Computed values

With DFT (r2SCAN), we obtain for trigonal BiInAuPt (space group P3m1) an average volume per atom of 23 Å3/atom. Calculations on the (0 1 0) facet of orthorhombic PbP (space group Pmma) with DFT (r2SCAN) yield a WF of 4.9 eV. With DFT (r2SCAN), we obtain for cubic La3SrTe4 (space group Pm-3m) a width of the energy window where the principal components of Re ε differ in sign of 0.00 eV, a CIE 1976 a,b chroma of 25, a L* of 39, a red–green coordinate a* of 22, a b* color value (+ yellow, − blue) of -11 and a lowest plasma energy Ep over electric-field directions of 4.22 eV. With hybrid DFT (HSE06), we obtain for tetragonal SnScSbO6 (space group P42nm) a theoretical energy gap of 3.8 eV. Calculations on Li2HfPd2Ag (space group P4/mmm) with DFT (r2SCAN) yield a bulk elastic modulus of 90 GPa. With DFT (r2SCAN), we obtain for the (10-13) facet of hexagonal dinickel silicide (without spin polarization) a WF of 4.8 eV. Measurements on Ni2Si (Pnma) find a work function of 4.94 eV. With r2SCAN+U, we obtain for RhVO4 (space group Imma) an average volume per atom of 10 Å3/atom. Calculations on Hf2CN (space group R-3m) with DFT (r2SCAN) yield a formation energy per atom of -1.6 eV/atom.